DFT (r2SCAN) run on intermetallic Sc3HfAl8 [R3m] finished: calculated band gap = 0.00 eV
hybrid DFT (HSE06) run on rubidium lithium uranium sulfide (RbLiU2S5) [I4/mcm] finished: calculated band gap = 1.88 eV
r2SCAN+U run on yttrium molybdenum fluoride (YMo2F11) [Ibam] finished: calculated band gap = 2.58 eV
hybrid DFT (HSE06) run on CsGd2Ag3Se5 [Cmcm] finished: calculated band gap = 2.11 eV